| formula | system | theory | remark | result |
|---|---|---|---|---|
| non-crystalline In-Ga oxide of metal composition In:Ga = 2:1 | In atom (bonded to 7 O; 2.80 Å from the defect) at interstitial H (charge +1; as a hydroxyl; nearest metals In at 2.3 Å, In at 2.5 Å, In at 2.8 Å, In at 2.8 Å and In at 2.8 Å) | DFT (r2SCAN) | such values missed their lab check, which had only other elements; a learned potential made the glass | QCC C_Q for In-115 244 MHz; EFG asymmetry parameter η 0.41 |
| amorphous In-Zn oxide (In:Zn = 2:1) | In atom (bonded to 5 O and 1 H; to 5 O without the defect; 2.04 Å from the defect) at an O vacancy holding one H (charge -1; as H on metal; the missing O was bonded to 4 In; nearest metals In at 1.7 Å, In at 2.4 Å, In at 2.5 Å, In at 2.5 Å and Zn at 2.8 Å) | LAK on r²SCAN geometries | such values missed their lab check, which had only other elements; a learned potential made the glass; it may ionize in a larger cell; metals trap two of the electrons, and in HSE06 such forms are almost never as stable as charge +1; includes a lasting rearrangement of the glass | QCC C_Q for In-115 304 MHz |
| amorphous In₂O₃ (a-In₂O₃) | In atom (neighbours O at 2.06, 2.08, 2.09, 2.20 and 2.29 Å; nearest metal In at 3.00 Å; 2.47 Å from the defect) at an O vacancy (charge +2; the missing O was bonded to 4 In; nearest metals In at 2.5 Å, In at 2.5 Å, In at 2.5 Å, In at 2.7 Å and In at 3.5 Å) | DFT (r2SCAN) | such values missed their lab check, which had only other elements; a learned potential made the glass | QCC C_Q for In-115 305 MHz; EFG asymmetry parameter η 0.16 |
| amorphous In-Zn oxide (In:Zn = 5:1) | In atom (bonded to 5 O; to 6 O without the defect; 2.80 Å from the defect) at an O vacancy holding one H (charge -1; as H on metal; the missing O was bonded to 4 In; nearest metals In at 1.9 Å, In at 2.0 Å, In at 2.3 Å, In at 2.9 Å and Zn at 3.7 Å) | DFT (r2SCAN) | such values missed their lab check, which had only other elements; a learned potential made the glass; it may ionize in a larger cell; metals trap two of the electrons, and in HSE06 such forms are almost never as stable as charge +1 | QCC C_Q for In-115 222 MHz; EFG asymmetry parameter η 0.50 |
| a-In–Ga–Zn–O with cation ratio In:Ga:Zn = 4:1:1 | In atom (bonded to 4 O at 2.03 to 2.13 Å), defect-free, quenched sample 7 | LAK on r²SCAN geometries | such values missed their lab check, which had only other elements; a learned potential made the glass | QCC C_Q for In-115 -239 MHz |
| a-In–Ga–Zn–O with cation ratio In:Ga:Zn = 3:2:1 | In atom (bonded to 5 O; to 6 O without the defect; 3.51 Å from the defect) at an O vacancy (charge +2; the missing O was bonded to 2 In and 1 Ga; nearest metals Ga at 2.3 Å, In at 2.5 Å, In at 2.6 Å, Zn at 2.9 Å and In at 3.1 Å) | DFT (r2SCAN) | such values missed their lab check, which had only other elements; a learned potential made the glass; the sign means little, as η is near 1 | QCC C_Q for In-115 211 MHz; EFG asymmetry parameter η 0.93 |
| non-crystalline In-Ga oxide of metal composition In:Ga = 1:1 | In atom (bonded to 5 O at 2.03 to 2.32 Å) (the higher in coupling of 2 such), defect-free, quenched sample 7 | r²SCAN with semicore states | such values missed their lab check, which had only other elements; a learned potential made the glass | QCC C_Q for In-115 181 MHz |
| a-In–Ga–Zn–O with cation ratio In:Ga:Zn = 10:1:1 | In atom (bonded to 5 O; 3.74 Å from the defect) at an O vacancy (charge 0; the missing O was bonded to 4 In; nearest metals In at 1.5 Å, In at 1.9 Å, In at 2.4 Å, In at 2.6 Å and In at 3.7 Å) | HSE06 on r²SCAN geometries | such values missed their lab check, which had only other elements; a learned potential made the glass; includes a lasting rearrangement of the glass | QCC C_Q for In-115 172 MHz |